compound	symmetry	system	theory	lattice thermal conductivity along the c axis at room temperature (BTE, r2SCAN) [W m⁻¹ K⁻¹]
BaSr<sub>3</sub>In<sub>6</sub>Ga<sub>2</sub>Ge<sub>15</sub>	R3, no. 146	temperature: 300	r²SCAN	0.40
LiLaPt<sub>2</sub>O<sub>4</sub>	P4<sub>2</sub>/mmc, no. 131	temperature: 300	r²SCAN	16.01